First-principles data

Within r2SCAN+rVV10//rev-vdW-DF2, CH₃NH₂* dissociation into CH₃* and NH₂* on Ru(0001) (remark: not checked against measurements) is found to have a surface reaction energy ΔE, each adsorbate in its own cell of -0.56 eV.